Simulation summary

crystal  symmetry  case  theory  remark  energy of formation [eV]
NbZrCN  No. 156  neutral Nb monovacancy, 36-atom simulation cell, with respect to the elemental phases  DFT-r2SCAN  -  5.63
MgZn5S5Te  P3m1  neutral Zn interstitial, 48-atom cell, from the pure elements  PET-OMat-S (machine-learned potential)  -  1.61
InGa4Al2As7  R3m  neutral Al-on-Ga antisite (site 4 of 4), 42-atom cell, from the pure elements  DFT-HSE06  doubtful: it includes the strain energy of another functional's geometry  -0.32
IrB3 (iridium boride)  No. 187  neutral B monovacancy (6-fold site), 72-atom supercell, Ir-rich conditions  DFT-r2SCAN  doubtful  0.25
Pt2CuAl3  P-4m2  neutral Al vacancy (next to 4 Pt), 24-atom cell, from the pure elements  DFT-PBEsol  -  2.48
intermetallic PtAu3  No. 25  neutral C interstitial, 32-atom supercell, Pt-rich conditions  SevenNet-l3i5 (machine-learned potential)  -  2.42
NbVB (niobium vanadium boride)  No. 139  neutral N interstitial, 30-atom simulation cell, with respect to the elemental phases  DFT-r2SCAN  -  0.72
ZrCuGa  Imm2  neutral Cu vacancy, 24-atom cell, from the pure elements  DFT-PBEsol  -  1.64
Sc3GaN (scandium gallium nitride)  No. 221  neutral N monovacancy, 35-atom simulation cell, with respect to the elemental phases  DFT-HSE06  doubtful: it includes the strain energy of another functional's geometry  5.35
intermetallic Zr2TiAl3  No. 194  neutral Al-on-Zr antisite, 36-atom simulation cell, with respect to the elemental phases  DFT-PBEsol  -  0.87
Ga3NPAs  No. 156  neutral P monovacancy (site 1 of 2), 48-atom simulation cell, with respect to the elemental phases  MS-B86bl  doubtful: it includes the strain energy of another functional's geometry  2.74
Ti11Sb5 (titanium antimonide)  No. 5  neutral N interstitial, 32-atom supercell, Sb-rich conditions  DFT-r2SCAN  -  -2.19
In4PAsSb2  P-4m2  neutral P vacancy, 32-atom cell, from the pure elements  PBEsol+D3(BJ)  doubtful: it includes the strain energy of another functional's geometry  2.32
Al6In2P5As3  No. 156  neutral In monovacancy (next to 4 P), 64-atom simulation cell, with respect to the elemental phases  DFT-r2SCAN  doubtful  4.11
CaMgZn2Al  I-4m2  neutral Mg interstitial, 25-atom cell, from the pure elements  r²SCAN+rVV10  -  2.02
intermetallic Ca2Pt4AgGa3  No. 115  neutral Ga monovacancy (8-fold site), 30-atom simulation cell, with respect to the elemental phases  MS-B86bl  doubtful: it includes the strain energy of another functional's geometry  1.81